the (10-10) Mg2ZnO3 surface [No. 164] (5.2 Å film) was studied in GGA-PBEsol, where its avg. NN distance r_NN equals 1.970 Å, its vertical distance between the film's topmost and bottommost nuclei equals 4.423 Å and its minimum atomic pair distance r_min equals 1.894 Å.
Within GGA-PBE, the (0 0 1) K2NiF4-type Cs2AgF4 surface [No. 139] (7.4 Å film) is found to have an avg. NN distance r_NN of 2.474 Å, a vertical distance between the film's topmost and bottommost nuclei of 4.364 Å and a minimum atomic pair distance r_min of 2.182 Å.
The (101) surface of L10 NiFe [P4/mmm] (6.2 Å film) was studied in GGA-PBE, where its avg. NN distance r_NN equals 2.482 Å, its vertical distance between the film's topmost and bottommost nuclei equals 4.040 Å and its minimum atomic pair distance r_min equals 2.481 Å.
the (11-20) SnGe surface [No. 194] (6.2 Å film) was studied in GGA-PBE, where its avg. NN distance r_NN equals 2.824 Å, its vertical distance between the film's topmost and bottommost nuclei equals 4.289 Å and its minimum atomic pair distance r_min equals 2.783 Å.
The (001) surface of Cu2Sb-type MnAlGe [P4/nmm] (11.7 Å film) was studied in GGA-PBEsol, where its avg. NN distance r_NN equals 2.552 Å, its vertical distance between the film's topmost and bottommost nuclei equals 9.465 Å and its minimum atomic pair distance r_min equals 2.517 Å.
Within GGA-PBE, the (110) surface of ZrMnAuIn [P4mm] (9.8 Å film) is found to have an avg. NN distance r_NN of 2.765 Å, a vertical distance between the film's topmost and bottommost nuclei of 7.868 Å and a minimum atomic pair distance r_min of 2.588 Å.
Within GGA-PBE, the (11-20) surface of AgCuAl2 [R3m] (7.2 Å film) is found to have an avg. NN distance r_NN of 2.586 Å, a vertical distance between the film's topmost and bottommost nuclei of 5.859 Å and a minimum atomic pair distance r_min of 2.447 Å.
Within r²SCAN+D3(BJ), a sheet of gamma-GaSe [R3m] (1 layer) is found to have an avg. NN distance r_NN of 2.446 Å, a thickness excluding van der Waals radii of 4.755 Å and a lattice parameter a of 3.752 Å.
The (11-20) surface plane of molybdenum phosphide (MoP) [No. 187] (11.4 Å film) was studied in GGA-PBE, where its avg. NN distance r_NN equals 2.431 Å, its vertical distance between the film's topmost and bottommost nuclei equals 10.03 Å and its minimum atomic pair distance r_min equals 2.376 Å.
Within DFT-LDA, the (3 1 1) gamma-nickel surface (14.5 Å film) is found to have an avg. NN distance r_NN of 2.383 Å, a vertical distance between the film's topmost and bottommost nuclei of 13.19 Å and a minimum atomic pair distance r_min of 2.343 Å.
the (0 1 0) KNa2Cl3 surface [No. 71] (14.8 Å film) was studied in GGA-PBEsol, where its avg. NN distance r_NN equals 2.837 Å, its vertical distance between the film's topmost and bottommost nuclei equals 12.03 Å and its minimum atomic pair distance r_min equals 2.776 Å.
the (1 0 0) NaMnP surface [No. 129] (5.6 Å film) was studied in GGA-PBE, where its avg. NN distance r_NN equals 2.510 Å, its vertical distance between the film's topmost and bottommost nuclei equals 4.115 Å and its minimum atomic pair distance r_min equals 2.250 Å.